First-principles data

At the RPBE on rescaled rev-vdW-DF2 geometries level, the RuAl(110) slab with one P atom substituted at the Ru site 4.2 Å below its Al/Ru-terminated surface (remark: the same calculation in rev-vdW-DF2 missed its lab check on pure metals) shows a substitution energy (P taken from gaseous PH3 minus 3/2 H2, Ru returned to solid Ru) of 1.16 eV.